{"formula": "InLaTe2", "sg": "R3m", "xc": "r²SCAN", "volume [Å³ per atom]": 38}